NaTl2RhF6 (space group Fm-3m, No. 225) was studied in DFT-r2SCAN, where its one-dimensional r.m.s. amplitude of vibration of sodium atoms at 298 K equals 0.110 Å, its one-dimensional r.m.s. amplitude of vibration of thallium atoms at 298 K equals 0.146 Å, its one-dimensional r.m.s. amplitude of vibration of rhodium atoms at 298 K equals 0.087 Å and its one-dimensional r.m.s. amplitude of vibration of fluorine atoms at 298 K equals 0.146 Å.
Within DFT-r2SCAN, BaAgF4 (space group I4/mcm, No. 140) is found to have a one-dimensional r.m.s. amplitude of vibration of silver atoms at 298 K of 0.117 Å, a one-dimensional r.m.s. amplitude of vibration of barium atoms at 298 K of 0.107 Å and a one-dimensional r.m.s. amplitude of vibration of fluorine atoms at 298 K of 0.164 Å.
TlGaI4 (space group P21/c) was studied in r2SCAN+rVV10, where its one-dimensional r.m.s. amplitude of vibration of thallium atoms at 298 K equals 0.238 Å, its one-dimensional r.m.s. amplitude of vibration of gallium atoms at 298 K equals 0.180 Å and its one-dimensional r.m.s. amplitude of vibration of iodine atoms at 298 K equals 0.207 Å.
La3CuGeS7 (space group P6_3, No. 173) was studied in DFT-r2SCAN, where its one-dimensional r.m.s. amplitude of vibration of lanthanum atoms at 298 K equals 0.087 Å, its one-dimensional r.m.s. amplitude of vibration of copper atoms at 298 K equals 0.111 Å, its one-dimensional r.m.s. amplitude of vibration of germanium atoms at 298 K equals 0.085 Å and its one-dimensional r.m.s. amplitude of vibration of sulfur atoms at 298 K equals 0.093 Å.
Within r2SCAN+rVV10, BiAlO3 (space group R-3, No. 148) is found to have a one-dimensional r.m.s. amplitude of vibration of bismuth atoms at 298 K of 0.101 Å, a one-dimensional r.m.s. amplitude of vibration of aluminum atoms at 298 K of 0.100 Å and a one-dimensional r.m.s. amplitude of vibration of oxygen atoms at 298 K of 0.109 Å.
Within DFT-r2SCAN, Mg2Pb (dimagnesium plumbide) (space group Fm-3m, No. 225) is found to have a one-dimensional r.m.s. amplitude of vibration of magnesium atoms at 298 K of 0.119 Å and a one-dimensional r.m.s. amplitude of vibration of lead atoms at 298 K of 0.102 Å.
Na2TiCl4 (space group Pbam, No. 55) was studied in r2SCAN+U, where its one-dimensional r.m.s. amplitude of vibration of sodium atoms at 298 K equals 0.167 Å, its one-dimensional r.m.s. amplitude of vibration of titanium atoms at 298 K equals 0.115 Å and its one-dimensional r.m.s. amplitude of vibration of chlorine atoms at 298 K equals 0.132 Å.
Within DFT-r2SCAN, Mg6SnO8 (space group Fm-3m) is found to have a one-dimensional r.m.s. amplitude of vibration of magnesium atoms at 298 K of 0.071 Å, a one-dimensional r.m.s. amplitude of vibration of tin atoms at 298 K of 0.051 Å and a one-dimensional r.m.s. amplitude of vibration of oxygen atoms at 298 K of 0.067 Å.
Within DFT-r2SCAN, D019 Fe3Ge (space group P63/mmc) is found to have a one-dimensional r.m.s. amplitude of vibration of iron atoms at 298 K of 0.079 Å and a one-dimensional r.m.s. amplitude of vibration of germanium atoms at 298 K of 0.074 Å.
Nb5Si3 (pentaniobium trisilicide) (space group I4/mcm, No. 140) was studied in DFT-r2SCAN, where its one-dimensional r.m.s. amplitude of vibration of niobium atoms at 298 K equals 0.057 Å and its one-dimensional r.m.s. amplitude of vibration of silicon atoms at 298 K equals 0.067 Å.
ThSnI6 (space group P-31c) was studied in r2SCAN+rVV10, where its one-dimensional r.m.s. amplitude of vibration of thorium atoms at 298 K equals 0.133 Å, its one-dimensional r.m.s. amplitude of vibration of tin atoms at 298 K equals 0.162 Å and its one-dimensional r.m.s. amplitude of vibration of iodine atoms at 298 K equals 0.178 Å.
Within r2SCAN+U, GdCu3Fe4O12 (space group Im-3) is found to have a one-dimensional r.m.s. amplitude of vibration of gadolinium atoms at 298 K of 0.076 Å, a one-dimensional r.m.s. amplitude of vibration of copper atoms at 298 K of 0.060 Å, a one-dimensional r.m.s. amplitude of vibration of iron atoms at 298 K of 0.062 Å and a one-dimensional r.m.s. amplitude of vibration of oxygen atoms at 298 K of 0.073 Å.
Within DFT-r2SCAN, PtAlCrO6 (space group P42nm) is found to have a one-dimensional r.m.s. amplitude of vibration of platinum atoms at 298 K of 0.043 Å, a one-dimensional r.m.s. amplitude of vibration of aluminum atoms at 298 K of 0.058 Å, a one-dimensional r.m.s. amplitude of vibration of chromium atoms at 298 K of 0.052 Å and a one-dimensional r.m.s. amplitude of vibration of oxygen atoms at 298 K of 0.064 Å.
LiInMo2O8 (lithium indium double molybdate) (space group C2/c, No. 15) was studied in DFT-r2SCAN, where its one-dimensional r.m.s. amplitude of vibration of lithium atoms at 298 K equals 0.135 Å, its one-dimensional r.m.s. amplitude of vibration of indium atoms at 298 K equals 0.071 Å, its one-dimensional r.m.s. amplitude of vibration of molybdenum atoms at 298 K equals 0.066 Å and its one-dimensional r.m.s. amplitude of vibration of oxygen atoms at 298 K equals 0.086 Å.
CaSnI4 (space group C2/m) was studied in r2SCAN+rVV10, where its one-dimensional r.m.s. amplitude of vibration of calcium atoms at 298 K equals 0.152 Å, its one-dimensional r.m.s. amplitude of vibration of tin atoms at 298 K equals 0.156 Å and its one-dimensional r.m.s. amplitude of vibration of iodine atoms at 298 K equals 0.153 Å.
Ca2Ga2O2Se3 (space group P-3m1, No. 164) was studied in r2SCAN+rVV10, where its one-dimensional r.m.s. amplitude of vibration of calcium atoms at 298 K equals 0.094 Å, its one-dimensional r.m.s. amplitude of vibration of gallium atoms at 298 K equals 0.098 Å, its one-dimensional r.m.s. amplitude of vibration of oxygen atoms at 298 K equals 0.104 Å and its one-dimensional r.m.s. amplitude of vibration of selenium atoms at 298 K equals 0.096 Å.
Within r2SCAN+U, double perovskite Sm2NiMnO6 is found to have a one-dimensional r.m.s. amplitude of vibration of samarium atoms at 298 K of 0.066 Å, a one-dimensional r.m.s. amplitude of vibration of nickel atoms at 298 K of 0.060 Å, a one-dimensional r.m.s. amplitude of vibration of manganese atoms at 298 K of 0.054 Å and a one-dimensional r.m.s. amplitude of vibration of oxygen atoms at 298 K of 0.074 Å.
Within DFT-r2SCAN, TiCrP (space group P-62m) is found to have a one-dimensional r.m.s. amplitude of vibration of titanium atoms at 298 K of 0.062 Å, a one-dimensional r.m.s. amplitude of vibration of chromium atoms at 298 K of 0.055 Å and a one-dimensional r.m.s. amplitude of vibration of phosphorus atoms at 298 K of 0.058 Å.
Within DFT-r2SCAN, Ca3RhO6 (space group R-3) is found to have a one-dimensional r.m.s. amplitude of vibration of calcium atoms at 298 K of 0.081 Å, a one-dimensional r.m.s. amplitude of vibration of rhodium atoms at 298 K of 0.063 Å and a one-dimensional r.m.s. amplitude of vibration of oxygen atoms at 298 K of 0.086 Å.
Within r2SCAN+rVV10, CsBa2SnS4Cl (space group I4/mcm, No. 140) is found to have a one-dimensional r.m.s. amplitude of vibration of cesium atoms at 298 K of 0.132 Å, a one-dimensional r.m.s. amplitude of vibration of barium atoms at 298 K of 0.108 Å, a one-dimensional r.m.s. amplitude of vibration of tin atoms at 298 K of 0.096 Å, a one-dimensional r.m.s. amplitude of vibration of sulfur atoms at 298 K of 0.122 Å and a one-dimensional r.m.s. amplitude of vibration of chlorine atoms at 298 K of 0.127 Å.
La6Cu6O17 (space group P312) was studied in DFT-r2SCAN, where its one-dimensional r.m.s. amplitude of vibration of lanthanum atoms at 298 K equals 0.075 Å, its one-dimensional r.m.s. amplitude of vibration of copper atoms at 298 K equals 0.071 Å and its one-dimensional r.m.s. amplitude of vibration of oxygen atoms at 298 K equals 0.100 Å.
PbZr3O4F6 (space group Fm-3m) was studied in DFT-r2SCAN, where its one-dimensional r.m.s. amplitude of vibration of lead atoms at 298 K equals 0.102 Å, its one-dimensional r.m.s. amplitude of vibration of zirconium atoms at 298 K equals 0.056 Å, its one-dimensional r.m.s. amplitude of vibration of oxygen atoms at 298 K equals 0.071 Å and its one-dimensional r.m.s. amplitude of vibration of fluorine atoms at 298 K equals 0.091 Å.
NbCl4 (niobium(IV) chloride) (space group C2/m, No. 12) was studied in r2SCAN+rVV10, where its one-dimensional r.m.s. amplitude of vibration of niobium atoms at 298 K equals 0.120 Å and its one-dimensional r.m.s. amplitude of vibration of chlorine atoms at 298 K equals 0.147 Å.
Within DFT-r2SCAN, Ag2GaBO4 (space group I-4, No. 82) is found to have a one-dimensional r.m.s. amplitude of vibration of silver atoms at 298 K of 0.120 Å, a one-dimensional r.m.s. amplitude of vibration of gallium atoms at 298 K of 0.078 Å, a one-dimensional r.m.s. amplitude of vibration of boron atoms at 298 K of 0.081 Å and a one-dimensional r.m.s. amplitude of vibration of oxygen atoms at 298 K of 0.098 Å.
Within DFT-r2SCAN, Ba3Pt2ZrO9 (space group P63/mmc) is found to have a one-dimensional r.m.s. amplitude of vibration of barium atoms at 298 K of 0.092 Å, a one-dimensional r.m.s. amplitude of vibration of platinum atoms at 298 K of 0.057 Å, a one-dimensional r.m.s. amplitude of vibration of zirconium atoms at 298 K of 0.061 Å and a one-dimensional r.m.s. amplitude of vibration of oxygen atoms at 298 K of 0.094 Å.
Within r2SCAN+rVV10, Gd6NiTe2 (space group P-62m) is found to have a one-dimensional r.m.s. amplitude of vibration of gadolinium atoms at 298 K of 0.096 Å, a one-dimensional r.m.s. amplitude of vibration of nickel atoms at 298 K of 0.126 Å and a one-dimensional r.m.s. amplitude of vibration of tellurium atoms at 298 K of 0.090 Å.
Within r2SCAN+rVV10, CrHf3Se8 (space group R-3m, No. 166) is found to have a one-dimensional r.m.s. amplitude of vibration of chromium atoms at 298 K of 0.104 Å, a one-dimensional r.m.s. amplitude of vibration of hafnium atoms at 298 K of 0.108 Å and a one-dimensional r.m.s. amplitude of vibration of selenium atoms at 298 K of 0.105 Å.
RbCeTe2 (space group R-3m) was studied in r2SCAN+rVV10, where its one-dimensional r.m.s. amplitude of vibration of rubidium atoms at 298 K equals 0.144 Å, its one-dimensional r.m.s. amplitude of vibration of cerium atoms at 298 K equals 0.107 Å and its one-dimensional r.m.s. amplitude of vibration of tellurium atoms at 298 K equals 0.114 Å.
Ba2ScAsO6 (space group Fm-3m) was studied in DFT-r2SCAN, where its one-dimensional r.m.s. amplitude of vibration of barium atoms at 298 K equals 0.065 Å, its one-dimensional r.m.s. amplitude of vibration of scandium atoms at 298 K equals 0.064 Å, its one-dimensional r.m.s. amplitude of vibration of arsenic atoms at 298 K equals 0.050 Å and its one-dimensional r.m.s. amplitude of vibration of oxygen atoms at 298 K equals 0.073 Å.
Sr2Sn3O8 (space group P6_3mc, No. 186) was studied in DFT-r2SCAN, where its one-dimensional r.m.s. amplitude of vibration of strontium atoms at 298 K equals 0.089 Å, its one-dimensional r.m.s. amplitude of vibration of tin atoms at 298 K equals 0.074 Å and its one-dimensional r.m.s. amplitude of vibration of oxygen atoms at 298 K equals 0.092 Å.
Within DFT-r2SCAN, La2MgNi2 (space group P4/mbm, No. 127) is found to have a one-dimensional r.m.s. amplitude of vibration of lanthanum atoms at 298 K of 0.109 Å, a one-dimensional r.m.s. amplitude of vibration of magnesium atoms at 298 K of 0.124 Å and a one-dimensional r.m.s. amplitude of vibration of nickel atoms at 298 K of 0.147 Å.
Within DFT-r2SCAN, TbCr4Al8 (space group I4/mmm, No. 139) is found to have a one-dimensional r.m.s. amplitude of vibration of terbium atoms at 298 K of 0.074 Å, a one-dimensional r.m.s. amplitude of vibration of chromium atoms at 298 K of 0.067 Å and a one-dimensional r.m.s. amplitude of vibration of aluminum atoms at 298 K of 0.079 Å.